At the DFT-PBE level, O6 Si2 Ti1 [C2, #5] shows a calculated minimum direct energy gap of 4.150 eV.

According to DFT-PBEsol, ordered Mg₀.₇₅Zn₀.₂₅O [R-3m, #166] (ε_biax = -1.5% in the (10-10) plane) (remark: doubtful) has a mean in-plane stress σ∥ (positive = tensile) of -5.561 GPa.

According to rSCAN, Pb1 S2 Sn1 [P4mm, #99] (remark: doubtful: it includes the strain energy of another functional's geometry) has a ΔEf of -0.4 eV per atom.

According to PBE0@PBE, ordered WS₀.₂₅Se₁.₇₅ [P3m1, #156] (ε_biax = +2.4% in the (0001) plane) (remark: doubtful: the step to a band edge, which was taken from another method's bands, may not hold here) has a calculated energy gap of 1.6 eV.

At the MACE-MPA-0 (machine-learned potential) level, moissanite-6H (SiC) (ε_biax = +2% in the (0001) plane) shows an E_strain of 14.72 meV atom⁻¹ and a mean in-plane stress σ∥ (positive = tensile) of 10.81 GPa.

At the vdW-DF-C09 level, MoSSe [P-6m2] shows a me* of 0.65 m₀.

At the PET-OMat-S (machine-learned potential) level, Sr2PbTiO6 [P4mm] (+3% shear strain between [110] and [001]) shows an E_strain of 1.077 meV atom⁻¹ and a shearing stress (τ) of 0.832 GPa.

According to PBEsol+D3(BJ), zinc-blende GaP [F-43m] has a calculated minimum direct energy gap of 2.129 eV. In the lab, it shows a smallest direct gap of 2.78 eV (298 K, at zone centre).

At the DFT-PBE level, LaAl2BO6 [R32] shows a hole eff. mass (directional harmonic avg.) of 1.652 m₀.

At the DFT-PBEsol level, NiZnGa4 [C2/m] (-2.25% biaxial strain in the (001) plane) shows a unit-cell parameter a of 6.928 Å, a length of lattice vector b of 3.980 Å, a cell parameter along the c axis of 7.300 Å, a mass per unit volume of 7.026 g/cm³, a mean NN distance of 2.427 Å and a minimum first-shell distance around Zn of 2.535 Å.

At the DFT-r2SCAN level, Ge1 Hf1 O4 [I-4m2, #119] shows a calculated energy gap of 3.9 eV.

According to r2SCAN+SOC, C1 Ge2 Si2 Sn1 [P3m1, #156] (ε_biax = -1% in the (0001) plane) has an E_strain of 2.837 meV atom⁻¹ and a mean in-plane stress σ∥ (positive = tensile) of -2.377 GPa.